Computed values

YCo3Sn2 in #191 was studied in r2SCAN meta-GGA, where its resistivity times mean free path along worst axis equals 27.2 ×10⁻¹⁶ Ω m². Within HSE06 hybrid DFT, GaSnBrCl4 in C2/m is found to have a calculated band gap of 3.9 eV. MgV2O4 in #1 was studied in r²SCAN+U, where its shear modulus equals 69.7 GPa, its Young's modulus equals 185 GPa, its Poisson ratio equals 0.33, its density equals 4.22 g/cm³, its hydrostatic bulk modulus equals 177 GPa and its universal anisotropy index equals 0.44. In experiments on MgV2O4 (magnesiocoulsonite, Fd-3m), the density is 4.31 g/cm³. Within HSE06 hybrid DFT, Ba2CoPdO6 in C2/m is found to have a calculated band gap of 0.0 eV. Within r2SCAN meta-GGA, RbSiH3 in P21/m is found to have an energy above hull of 42 meV/atom, a cohesive energy of 2.67 eV/atom and a density of 2.11 g/cm³. Within r²SCAN+rVV10 shifted to the HSE06 gap, Cs3RbMo2S8 in #164 is found to have a refractive index at long wavelengths of 2.20, an electronic permittivity of 4.82, a refractive index at 589 nm of 2.45, a birefringence at long wavelengths of 0.044, a birefringence at 589 nm of 0.038 and an onset of direct absorption at 1 per μm of 2.77 eV. Within r2SCAN meta-GGA, La2IrAgAu in #129 is found to have an electrons per atom (filled shells, La 5d) of 2.1, a band centre from the Fermi level (filled shells, La 5d) of -2.54 eV, an electrons per atom (filled shells, La 4f) of 0.2, a band centre from the Fermi level (filled shells, La 4f) of -2.13 eV, an electrons per atom (filled shells, Ir 5d) of 8.1 and a band centre from the Fermi level (filled shells, Ir 5d) of -2.39 eV. Within r2SCAN meta-GGA, Ba2PtAg in #38 is found to have a shear modulus of 15.5 GPa, a Young's modulus of 40.3 GPa, a Poisson ratio of 0.30, a density of 7.41 g/cm³, a hydrostatic bulk modulus of 33.5 GPa and a universal anisotropy index of 0.20.